Calculated properties

- Co₂FeV₃(PO₄)₆ in P1: r2SCAN+U avg. Bader vol. (Co) 10.7 Å³, avg. Bader vol. (Fe) 7.4 Å³, avg. Bader vol. (V) 7.1 Å³, avg. Bader vol. (P) 2.8 Å³, avg. Bader vol. (O) 14.9 Å³
- IrI2Cl in C2/m: r2SCAN+rVV10 avg. Bader vol. (Ir) 17.3 Å³, avg. Bader vol. (I) 37.2 Å³, avg. Bader vol. (Cl) 27.3 Å³
- KCu(CO₃)₂ in R3̄: r2SCAN heat of formation -1.37 eV per atom
- Sc₃Bi in I4/mmm: r2SCAN mean atomic volume 24.0 Å³ per atom
- ScCo₂Ga in P4/mmm: r2SCAN + SOC orbital magnetic moment of cobalt with spins along c 0.046 μ_B, orbital magnetic moment of cobalt with spins along the a axis 0.058 μ_B
- Ca13Y6F43 in R3: r2SCAN minimum yttrium–fluorine bond distance d_min 2.21 Å, minimum calcium–fluorine bond distance d_min 2.28 Å
- MgNbPt6 in P4/mmm: r2SCAN minimum niobium–platinum bond distance d_min 2.76 Å, shortest Pt–Pt distance 2.76 Å, minimum magnesium–platinum bond distance d_min 2.80 Å
- YSc₂NpO₈ in Cmmm: r2SCAN minimum neptunium–oxygen bond distance d_min 1.98 Å, minimum scandium–oxygen bond distance d_min 2.01 Å, minimum yttrium–oxygen bond distance d_min 2.18 Å
- BaMg2Hf2O7 in I4/mmm: r2SCAN mean atomic volume 12.7 Å³ per atom
- YSc4Mg2 in Cmmm: r2SCAN unscreened Drude plasma frequency ħω_p 2.19 eV, minimum Drude plasma frequency over polarization directions 1.40 eV, position of the lowest plasmon resonance 12.27 eV, −ε1/ε2 at 633 nm 0.41, solar absorptivity of the opaque material 41 %, visible light transmittance of a 10 nm film 37 %
- LaMg₂SnGe in I4mm, recoil-free γ-ray resonance absorption by tin-119: r2SCAN isomeric shift of Sn referred to CaSnO₃ or SnO₂ 1.93 mm/s, QS(Sn) -1.48 mm/s, principal EFG component Vzz at the Sn site 17.9 ×10²¹ V/m², EFG asymmetry (Sn) 0.00
- Y₃Pd₇Au₂ in R3̄m: r2SCAN Y 4d orbital occupancy per atom 1.8, Y 4d-band center vs. EF (occupied states) -2.74 eV, Pd 4d orbital occupancy per atom 9.3, Pd 4d-band center vs. EF (occupied states) -2.94 eV, Au 5d orbital occupancy per atom 9.7, Au 5d-band center vs. EF (occupied states) -4.78 eV
- BaBi₅ in Cmmm: r2SCAN+rVV10 width of the hyperbolic region 0.00 eV, mean ε2 over 800–2500 nm (interband only, no Drude term) 52
- FeH₃ in Pm3̄m: r2SCAN maximum spin moment within an atomic sphere 2.04 μ_B
- Mg₃₀NiFeO₃₂ in P4/mmm: r2SCAN+U avg. Bader vol. (Mg) 4.5 Å³, avg. Bader vol. (Ni) 8.8 Å³, avg. Bader vol. (Fe) 8.9 Å³, avg. Bader vol. (O) 13.9 Å³
- Rb₄Cd₃Br₁₀ in I4/mmm: r2SCAN+rVV10 average Rb Bader charge 0.88 e, average Cd Bader charge 1.09 e, average Br Bader charge -0.68 e
- Rb₃Y₃NpO₈ in R3̄m: r2SCAN hole effective mass in the ab plane 20 mₑ, hole effective mass along the c axis 35 mₑ
- Zr₄IrCu in I422: r2SCAN product of resistivity and electron mean free path along the least favourable axis 19.6 ×10⁻¹⁶ Ω m²
- Y₄Cu₃Zn in Pmmm: r2SCAN plasma energy 4.13 eV, root-mean-square Fermi velocity 5.01 ×10⁵ m/s, resistivity–mean free path product (ρλ) 15.2 ×10⁻¹⁶ Ω m², minimum plasma frequency 3.83 eV, maximum plasma frequency 4.58 eV, resistivity–mean free path product along the best axis 12.1 ×10⁻¹⁶ Ω m²
- C₇H₅BrO₂ in P2₁/c: r2SCAN+rVV10 avg. Bader vol. (C) 9.5 Å³, avg. Bader vol. (H) 5.1 Å³, avg. Bader vol. (O) 16.6 Å³, avg. Bader vol. (Br) 31.6 Å³
- LaMgZn₂Al in I4̄m2: r2SCAN Al 3p orbital occupancy per atom 3.1, Al 3p-band center vs. EF (occupied states) -2.17 eV
- Y₆Sc₂Ag in P4₂/mnm: r2SCAN magnetic moment 0.00 Bohr magnetons per atom
- Sc₆Cu₅ in Immm: r2SCAN optical dielectric constant (real part, 633 nm) -3.4, imaginary part of the relative permittivity at 633 nm 8.6
- Ba₂UO₄ in Pbam: r2SCAN+U heat of formation -3.29 eV per atom